Simulation summary

LaAg2In2 [I4/mmm] by r2SCAN -> formation energy -0.38 eV per atom
SrCdBiH [#129] by PBEsol -> formation energy -0.49 eV per atom
YGaSi2 [#123] by TM (remark: doubtful: it includes the strain energy of another functional's geometry) -> formation energy -0.43 eV per atom
TlAlPSb [#25] by PET-OMat-S+D3(BJ) (machine-learned potential) -> formation energy 0.06 eV per atom
MnCoFe6Pd2Ni2 [Pm], 1 + 1 superlattice by HSE06 (remark: doubtful: it includes the strain energy of another functional's geometry) -> formation energy -0.02 eV per atom
Sc2NiPd [#123], 4/4 SL by SevenNet-l3i5 (machine-learned potential) -> formation energy -0.71 eV per atom
Ni4Si [Cmmm] by SOGGA -> formation energy -0.23 eV per atom
YGe2 [#191] by mBEEF (remark: doubtful: it includes the strain energy of another functional's geometry) -> formation energy -0.54 eV per atom
Ti2TaNbBi2 [P21/m], 2 + 2 superlattice by r2SCAN -> formation energy 0.01 eV per atom
Ti4MnCr [#65], 1/1 SL by TPSS -> formation energy -0.05 eV per atom
NiAs-type SnCu [#194] by PET-OMAD-S (machine-learned potential) -> formation energy -0.06 eV per atom
HfPtCo2Ni2 [Imm2], 3 + 3 superlattice by PBEsol -> formation energy -0.45 eV per atom
HgCu2SbS4 [#121] by PBEsol -> formation energy -0.19 eV per atom
Cu4Ge2Se3S3 [#25], 2/2 SL by PBEsol -> formation energy -0.29 eV per atom
Sc2SnS [#166] by PET-MAD-S 1.6 (machine-learned potential) -> formation energy -1.39 eV per atom
CsGdSeS [#13], 2/2 SL by PBEsol -> formation energy -1.82 eV per atom